Formula & System & Theory & Remark & Result \\
\hline
amorphous In-Ga-Zn oxide (In:Ga:Zn = 2:1:2) & O atom (bonded to 2 In and 2 Zn; 3.47 Å from the defect) at an O vacancy (charge 0; the missing O was bonded to 2 In and 2 Zn; nearest metals Zn at 1.8 Å, In at 1.9 Å, Zn at 2.2 Å, In at 2.5 Å and In at 2.9 Å) & r2SCAN meta-GGA & such values missed their lab check; a learned potential made the glass; it may ionize in a larger cell; the sign means little, as η is near 1 & nuclear quadrupole coupling constant C_Q of ¹⁷O 2.86 MHz; electric field gradient asymmetry parameter 0.95 \\
reaction Mo((CH3)3CN)2(N(CH3)2)(NH)* → Mo((CH3)3CN)2(N(CH3)2)N* + H* on Mo/N-terminated β-Mo2N(001) & - & harmonic transition-state theory on RPBE//rev-vdW-DF2 & the program warned about an electronic state & 200 °C forward rate constant, log10(k/s⁻¹) 1.2; 300 °C forward rate constant, log10(k/s⁻¹) 3.3; 400 °C forward rate constant, log10(k/s⁻¹) 4.8; log10(k$_{rev}$/s⁻¹) at 300 °C, per site at unit coverages 3.0 \\
the aqueous cleavage of the Ge-Si bond of Ge(SiH3)(OH)2-SiH3 (a cluster model of SiGe) by HF2⁻ & no further explicit waters, etchant at 1 mol/L, associative path & ωB97M-V/SMD//B3LYP-D4 & this method missed its lab check; with so few waters the separated reactants lie too high, so the etchant seems too reactive & electronic energy of the post-reaction complex with respect to the separated reactants -87.7 kJ mol⁻¹ \\
the reaction SiFI3* → SiFI2* + I* on Si-terminated tetragonal MoSi2(112) & - & harmonic transition-state theory on optB88-vdW//rev-vdW-DF2 & the same calculation in rev-vdW-DF2 missed its lab check on barriers & log10(k$_{rev}$/s⁻¹) at 300 °C, per site at unit coverages 9.3; base-10 logarithm of the reactive sticking coefficient at 300 °C 0.0 \\
amorphous InGaZnO4 & O atom (bonded to 2 Ga and 1 Zn; to 2 Ga and 2 Zn without the defect; 3.36 Å from the defect) at interstitial H (charge +1; as a hydroxyl; nearest metals Ga at 2.4 Å, Ga at 2.7 Å, Zn at 2.7 Å, Ga at 2.8 Å and Ga at 3.2 Å) & r2SCAN meta-GGA & not checked against measurements; a learned potential made the glass; includes a lasting rearrangement of the glass; without the cell's charged background, about 0.2 eV higher per unit of positive charge; with the core hole its sign may differ & initial-state O 1s core-level shift (CLS) from the mean O binding energy in the defect-free film -0.20 eV; change in the atom's initial-state O 1s binding energy on introducing the defect -0.10 eV \\
clean W(110) surface & reaction thiophene → C4H3S* + H* (by C-H scission), in-plane cell area 1.13 nm² & rev-vdW-DF2//r2SCAN+rVV10 & not checked against measurements & ΔE, separated reactants → adsorbed products -2.89 eV \\
clean Si(001)-(2×1) & reaction Ge2H6(g) → Ge2H5* + H* (dissociative adsorption) at neighbouring atoms of two dimers in one row (bare Si and bare Si), in-plane supercell area 2.36 nm² & transition-state theory on HSE06-D3(BJ)//r2SCAN+rVV10 & r2SCAN+rVV10 missed its lab check on barriers & log10 of the gas-surface reaction rate in s⁻¹ per free site at a reactant gas pressure of 1 Torr and 600 °C 4.4; log10 of the gas-surface reaction rate in s⁻¹ per free site at a reactant gas pressure of 1 Torr and 800 °C 3.8; log10 of the gas-surface reaction rate in s⁻¹ per free site at a reactant gas pressure of 1 Torr and 1000 °C 3.4; log10 of the surface reaction rate constant in s⁻¹, starting from the adsorbed state, at 400 °C 10.0; log10 of the surface reaction rate constant in s⁻¹, starting from the adsorbed state, at 600 °C 10.4; log10 of the surface reaction rate constant in s⁻¹, starting from the adsorbed state, at 800 °C 10.7 \\
(001) SnF$_4$ surface & reaction SnCl* + F* + SiCl4(g) → SnCl2* + SiFCl3(g) at a top Sn atom (originally bonded to 6 F), 1.65 nm² slab cell & HSE06-D3(BJ)//r2SCAN+rVV10 & not checked against measurements; a state may be metastable & reaction energy of the ligand uptake step -0.18 eV \\